Computed values

According to r2SCAN meta-GGA, NaLi2BP2O8 (space group #2) has an avg. Bader charge (Na) of 0.90 e, an avg. Bader charge (Li) of 0.91 e, an avg. Bader charge (B) of 2.46 e, an avg. Bader charge (P) of 3.89 e and an avg. Bader charge (O) of -1.62 e.
According to r2SCAN+U+rVV10, MnZrF6 (manganese hexafluorozirconate) (space group #12) has an avg. Bader charge (Mn) of 1.68 e, an avg. Bader charge (Zr) of 2.89 e and an avg. Bader charge (F) of -0.76 e.
At the r2SCAN+rVV10 level, the potassium barium mercury selenide K2BaHg2Se4 (space group #12) shows an avg. Bader charge (K) of 0.83 e, an avg. Bader charge (Ba) of 1.41 e, an avg. Bader charge (Hg) of 0.29 e and an avg. Bader charge (Se) of -0.91 e.
According to r2SCAN meta-GGA, the Ti-Cu-In compound Ti3CuIn (space group #12) has an avg. Bader charge (Ti) of 0.66 e, an avg. Bader charge (Cu) of -1.15 e and an avg. Bader charge (In) of -0.83 e.
According to r2SCAN meta-GGA, the Ba-Rh-Pt-Ag compound Ba6RhPtAg (space group #163) has an avg. Bader charge (Ba) of 0.88 e, an avg. Bader charge (Rh) of -1.92 e, an avg. Bader charge (Pt) of -1.80 e and an avg. Bader charge (Ag) of -1.48 e.
At the r2SCAN meta-GGA level, Hf2Mn3Ga (space group P63/mmc) shows an avg. Bader charge (Hf) of 1.13 e, an avg. Bader charge (Mn) of -0.42 e and an avg. Bader charge (Ga) of -1.00 e.
According to r2SCAN meta-GGA, the Ti-Ir-Zn-Ga compound TiIr4Zn2Ga (space group #123) has an avg. Bader charge (Ti) of 1.64 e, an avg. Bader charge (Ir) of -0.91 e, an avg. Bader charge (Zn) of 0.58 e and an avg. Bader charge (Ga) of 0.84 e.
According to r2SCAN meta-GGA, the Ca-Ag-Au-In compound CaAgAu4In2 (space group #166) has an avg. Bader charge (Ca) of 1.44 e, an avg. Bader charge (Ag) of 0.19 e, an avg. Bader charge (Au) of -0.74 e and an avg. Bader charge (In) of 0.67 e.
At the r2SCAN meta-GGA level, the Fe-Ir-Zn compound FeIrZn (space group #63) shows an avg. Bader charge (Fe) of 0.64 e, an avg. Bader charge (Ir) of -0.98 e and an avg. Bader charge (Zn) of 0.35 e.
According to r2SCAN meta-GGA, the Y-Ru-Zn compound Y4RuZn3 (space group #123) has an avg. Bader charge (Y) of 1.50 e, an avg. Bader charge (Ru) of -1.88 e and an avg. Bader charge (Zn) of -1.37 e.
According to r2SCAN+rVV10, Ag3Au2Br8 (space group P-1) has an avg. Bader charge (Ag) of 0.53 e, an avg. Bader charge (Au) of 0.47 e and an avg. Bader charge (Br) of -0.32 e.
At the r2SCAN meta-GGA level, ordered SrGa1.5Al0.5 (space group #69) shows an avg. Bader charge (Sr) of 1.38 e, an avg. Bader charge (Ga) of -1.12 e and an avg. Bader charge (Al) of 0.60 e.
According to r2SCAN+rVV10, CdIn2Te2Se2 (space group P1) has an avg. Bader charge (Cd) of 0.68 e, an avg. Bader charge (In) of 0.97 e, an avg. Bader charge (Te) of -0.53 e and an avg. Bader charge (Se) of -0.77 e.
At the r2SCAN meta-GGA level, ZrBe5 (space group P6/mmm) shows an avg. Bader charge (Zr) of 1.38 e and an avg. Bader charge (Be) of -0.28 e.
According to r2SCAN+U, Li2Mn3SbO8 (space group #2) has an avg. Bader charge (Li) of 0.91 e, an avg. Bader charge (Mn) of 1.82 e, an avg. Bader charge (Sb) of 3.01 e and an avg. Bader charge (O) of -1.28 e.
At the r2SCAN meta-GGA level, the La-Mg compound La5Mg3 (space group #65) shows an avg. Bader charge (La) of 0.36 e and an avg. Bader charge (Mg) of -0.60 e.
According to r2SCAN meta-GGA, the Sc-Mg-Pt compound ScMgPt (space group #62) has an avg. Bader charge (Sc) of 1.61 e, an avg. Bader charge (Mg) of 1.50 e and an avg. Bader charge (Pt) of -3.11 e.
At the r2SCAN meta-GGA level, the Pd-Au-In compound PdAu3In2 (space group #12) shows an avg. Bader charge (Pd) of -0.62 e, an avg. Bader charge (Au) of -0.25 e and an avg. Bader charge (In) of 0.69 e.
According to r2SCAN meta-GGA, Y6Au2Se3S (space group C2/m) has an avg. Bader charge (Y) of 1.77 e, an avg. Bader charge (Au) of -2.13 e, an avg. Bader charge (Se) of -1.56 e and an avg. Bader charge (S) of -1.67 e.
According to r2SCAN meta-GGA, the In-Ga-Sn compound In8Ga5Sn (space group #82) has an avg. Bader charge (In) of 0.14 e, an avg. Bader charge (Ga) of -0.20 e and an avg. Bader charge (Sn) of -0.16 e.
According to r2SCAN meta-GGA, the Sr-Mg-Au-Zn compound SrMgAu2Zn (space group #119) has an avg. Bader charge (Sr) of 1.43 e, an avg. Bader charge (Mg) of 1.52 e, an avg. Bader charge (Au) of -1.52 e and an avg. Bader charge (Zn) of 0.07 e.
At the r2SCAN meta-GGA level, the palladium rhodium selenide Pd2RhSe2 (space group #72) shows an avg. Bader charge (Pd) of 0.10 e, an avg. Bader charge (Rh) of 0.08 e and an avg. Bader charge (Se) of -0.14 e.
At the r2SCAN meta-GGA level, the La-Co-Sn compound La8CoSn2 (space group #12) shows an avg. Bader charge (La) of 0.69 e, an avg. Bader charge (Co) of -1.75 e and an avg. Bader charge (Sn) of -1.89 e.
According to r2SCAN meta-GGA, Hf2TiAl (space group P4/mmm) has an avg. Bader charge (Hf) of 0.22 e, an avg. Bader charge (Ti) of 0.60 e and an avg. Bader charge (Al) of -1.05 e.